{"compound": "octafluorocyclobutane adsorbed on α-cristobalite SiO2(101) with 4.9 single silanols per nm²", "system": "coverage 0.61 per nm², intact", "method": "rev-vdW-DF2//r2SCAN+rVV10", "remark": "the same calculation in r2SCAN+rVV10 missed its lab check", "ΔE_ads (negative means binding) [eV]": -0.33}
{"compound": "SiH3I surface species on NiSi(010) with Ni and Si in the outermost layer (axis lengths b < a < c)", "method": "optB88-vdW//rev-vdW-DF2", "remark": "the same calculation in rev-vdW-DF2 missed its lab check; some starts fell apart, so it may be short-lived", "binding energy to the surface (negative if bound) [eV]": -1.03, "E_form (ref. SiH4(g), HI(g), H2(g)) [eV]": -1.70}
{"compound": "HNMe2 adsorbed on hydroxylated monoclinic HfO2(-111), with 2.3 terminal OH, 2.3 bridging OH and 2.3 H2O per nm²", "system": "coverage 0.76 per nm², intact", "method": "rev-vdW-DF2//r2SCAN+rVV10", "remark": "not checked against measurements", "ΔE_ads (negative means binding) [eV]": -1.09}
{"compound": "H2S adsorbed on bare Si0.5Ge0.5(100), with buckled dimers (p(2×2))", "system": "coverage 0.82 per nm², intact", "method": "RPBE-D3//r2SCAN+rVV10", "remark": "the same calculation in r2SCAN+rVV10 missed its lab check; one random arrangement of the alloy; at best metastable, as a reacted form is lower in r2SCAN+rVV10", "ΔE_ads (negative means binding) [eV]": -0.77}
{"compound": "ZnEt2 adsorbed on bare bixbyite In2O3(111)", "system": "coverage 0.56 per nm², intact", "method": "RPBE-D3//r2SCAN+rVV10", "remark": "not checked against measurements; at best metastable, as a reacted form is lower in r2SCAN+rVV10", "ΔE_ads (negative means binding) [eV]": -0.84}
{"compound": "H2S on clean Cu(100)", "system": "coverage 0.99 per nm², intact", "method": "rev-vdW-DF2", "remark": "the same calculation in r2SCAN+rVV10 missed its lab check", "ΔE_ads (negative means binding) [eV]": -0.54}
{"compound": "CH3C(CH2)NH2 adsorbed on Si-terminated CoSi2(111)", "method": "optB88-vdW//rev-vdW-DF2", "remark": "the same calculation in rev-vdW-DF2 missed its lab check", "binding energy to the surface (negative if bound) [eV]": -1.16, "E_form (ref. CH4(g), NH3(g), H2(g)) [eV]": 2.05}
{"compound": "C5Me5H adsorbed on hydroxylated α-Al2O3(0001), with 15.3 bridging OH per nm²", "system": "coverage 0.73 per nm², intact", "method": "RPBE-D3//r2SCAN+rVV10", "remark": "not checked against measurements", "ΔE_ads (negative means binding) [eV]": -1.06}
{"compound": "HI adsorbed on Ru(0001) precovered with 5.9 I per nm²", "system": "1.02 nm² cell", "method": "r2SCAN+rVV10//rev-vdW-DF2", "remark": "the same calculation in rev-vdW-DF2 missed its lab check on clean surfaces", "binding energy to the surface (negative if bound) [eV]": -0.90}
{"compound": "tricarbonyl(2,3-dimethylbutadiene)ruthenium adsorbed on β-Si3N4(0001) with 6.0 F and 6.0 NH per nm²", "system": "coverage 0.67 per nm², intact", "method": "RPBE-D3//r2SCAN+rVV10", "remark": "not checked against measurements", "ΔE_ads (negative means binding) [eV]": -0.54}
{"compound": "C2H2 adsorbed on the Rh(111) surface precovered with 4.0 × 10^14 C atoms/cm²", "system": "1.01 nm² cell", "method": "r2SCAN+rVV10//rev-vdW-DF2", "remark": "the same calculation in rev-vdW-DF2 missed its lab check on clean surfaces; the slab's lower magnetic state isn't used", "binding energy to the surface (negative if bound) [eV]": -2.80, "ΔΔE_ads vs. clean surface (positive = weaker binding) [eV]": 0.35}
{"compound": "atomic N adsorbed on fluorinated anatase TiO2(101), with 5.2 terminal F and 5.2 bridging F per nm²", "system": "coverage 0.86 per nm²", "method": "RPBE-D3//r2SCAN+rVV10", "remark": "not checked against measurements; a bond of the surface opens", "ΔE_ads (negative means binding) [eV]": -1.18, "binding energy relative to ½ N2 (negative = more stable than ½ N2) [eV]": 3.88}
{"compound": "(benzene)(1,3-cyclohexadiene)ruthenium adsorbed on Si(100)-(2×1), with one H on each dimer atom", "system": "coverage 0.85 per nm², intact", "method": "rev-vdW-DF2//r2SCAN+rVV10", "remark": "not checked against measurements", "ΔE_ads (negative means binding) [eV]": -0.55}
{"compound": "SiCl4 adsorbed on germanium (100)-(2×1) terminated with one H per dimer atom", "system": "coverage 0.78 per nm², intact", "method": "rev-vdW-DF2//r2SCAN+rVV10", "remark": "not checked against measurements", "ΔE_ads (negative means binding) [eV]": -0.29}
{"compound": "H2 adsorbed on the Mo(110) surface precovered with 7.1 × 10^14 CO/cm²", "system": "1.12 nm² cell", "method": "r2SCAN+rVV10//rev-vdW-DF2", "remark": "the same calculation in rev-vdW-DF2 missed its lab check on clean surfaces", "binding energy to the surface (negative if bound) [eV]": -0.33}
{"compound": "SiF3N(CH3)2(ads) on HfSi(210) (Si-term., b < c < a)", "method": "rev-vdW-DF2", "remark": "this method missed its lab check", "binding energy to the surface (negative if bound) [eV]": -0.92, "ΔE_f (references: CH4(g), NH3(g), SiH4(g), HF(g), H2(g)) [eV]": -3.49}
{"compound": "SF6/hydroxylated m-ZrO2(-111), bridging OH density 4.5 nm⁻²", "system": "coverage 0.75 per nm², intact", "method": "r2SCAN+rVV10", "remark": "not checked against measurements", "ΔE_ads (negative means binding) [eV]": -0.42}
{"compound": "B2H6* on hexagonal La2O3(0001) hydroxylated to 10.0 OH per nm²", "system": "coverage 0.83 per nm², intact", "method": "ωB97M-V//r2SCAN+rVV10", "remark": "not checked against measurements; one of several forms of this termination; the surface is metastable, as it has a lower form; at best metastable, as a reacted form is lower in r2SCAN+rVV10", "ΔE_ads (negative means binding) [eV]": -0.39}
{"compound": "CH3 adsorbed on Pt(111)", "method": "optB88-vdW//rev-vdW-DF2", "remark": "the same calculation in rev-vdW-DF2 missed its lab check", "binding energy to the surface (negative if bound) [eV]": -2.25, "energy of formation from CH4(g) and H2(g) [eV]": 0.16}
{"compound": "NH2 on clean Al(111)", "system": "coverage 0.91 per nm², intact", "method": "vdW-DF2", "remark": "the same calculation in r2SCAN+rVV10 missed its lab check", "ΔE_ads (negative means binding) [eV]": -2.84}
{"compound": "SiBr4 adsorbed at the bare (100) facet of TiN", "system": "coverage 0.86 per nm², intact", "method": "r2SCAN+rVV10", "remark": "this method missed its lab check; partly dissociated, with a bond stretched by over 18%; at best metastable, as a reacted form is lower in r2SCAN+rVV10", "ΔE_ads (negative means binding) [eV]": -2.69}
{"compound": "H2S adsorbed on diamond(111), with one H on each top C atom", "system": "coverage 1.14 per nm², intact", "method": "rev-vdW-DF2//r2SCAN+rVV10", "remark": "not checked against measurements", "ΔE_ads (negative means binding) [eV]": -0.14}
{"compound": "GaN(0001) with NH2 on three of every four top Ga atoms and NH3 on the fourth, with adsorbed AlCl3", "system": "coverage 0.95 per nm², intact", "method": "r2SCAN+rVV10", "remark": "not checked against measurements; the slab has an unscreened polarization field; counts from the monomer, though the vapour can be largely dimers", "ΔE_ads (negative means binding) [eV]": -1.91}
{"compound": "OH on O-precovered W(110) (half monolayer, threefold hollows, 2×1 periodicity)", "system": "coverage 0.88 per nm², intact", "method": "RPA@PBEsol//r2SCAN+rVV10", "remark": "not checked against measurements", "ΔE_ads (negative means binding) [eV]": -3.88}
{"compound": "BCl3 on suspended monolayer hexagonal BN", "system": "coverage 0.74 per nm², intact", "method": "r2SCAN+rVV10", "remark": "not checked against measurements", "ΔE_ads (negative means binding) [eV]": -0.36}
{"compound": "CO2 adsorbed on the silicon-terminated (112) face of tetragonal MoSi2 already covered with 12.1 oxygen atoms per square nanometer", "system": "1.24 nm² cell", "method": "rev-vdW-DF2", "remark": "this method missed its lab check on clean surfaces; the surface itself rearranges; the layer has a lower arrangement that the search missed; may include a further rebuilding of the surface", "binding energy to the surface (negative if bound) [eV]": -0.31}
{"compound": "CO on Ir(111) in the presence of 3.9 nm⁻² of preadsorbed CO", "system": "1.03 nm² cell", "method": "RPBE//rev-vdW-DF2", "remark": "the same calculation in rev-vdW-DF2 missed its lab check on clean surfaces", "binding energy to the surface (negative if bound) [eV]": -1.42, "ΔΔE_ads vs. clean surface (positive = weaker binding) [eV]": 0.38}
{"compound": "iPr-dad adsorbed on Co/Si-terminated CoSi(100)", "system": "iPr-dad: 1,4-diisopropyl-1,4-diazabutadiene", "method": "r2SCAN+rVV10//rev-vdW-DF2", "remark": "the same calculation in rev-vdW-DF2 missed its lab check; the energy of spin polarization is rev-vdW-DF2's; the slab's lower magnetic state isn't used", "binding energy to the surface (negative if bound) [eV]": -3.16, "E_form (ref. CH4(g), NH3(g), H2(g)) [eV]": 6.24}
{"compound": "EtSH adsorbed on bare monoclinic WO3(001)", "system": "coverage 0.92 per nm², intact", "method": "HSE06-D3//r2SCAN+rVV10", "remark": "not checked against measurements", "ΔE_ads (negative means binding) [eV]": -1.15}
{"compound": "Al(CH3CH(CH2)CH3)2(N(CH3)2) adsorbed on Al-terminated Al3Ti(110)", "method": "r2SCAN+rVV10//rev-vdW-DF2", "remark": "the same calculation in rev-vdW-DF2 missed its lab check", "binding energy to the surface (negative if bound) [eV]": -1.96, "energy of formation from Al(s), CH4(g), NH3(g) and H2(g) [eV]": 5.67}
{"compound": "MoOI adsorbate on Mo3Si(110), Si-terminated", "method": "rev-vdW-DF2", "remark": "this method missed its lab check", "binding energy to the surface (negative if bound) [eV]": -5.53, "energy of formation from Mo(s), HI(g), H2O(g) and H2(g) [eV]": -2.10}
{"compound": "IrCl3(ads) on IrSi(011) (b < a < c setting) with outermost Si layer", "method": "optB88-vdW//rev-vdW-DF2", "remark": "the same calculation in rev-vdW-DF2 missed its lab check; a bond is so stretched that an adsorbate may be little more than its pieces; some starts fell apart, so it may be short-lived", "binding energy to the surface (negative if bound) [eV]": -4.71, "formation energy referenced to solid Ir and gas-phase HCl and H2 [eV]": -1.65}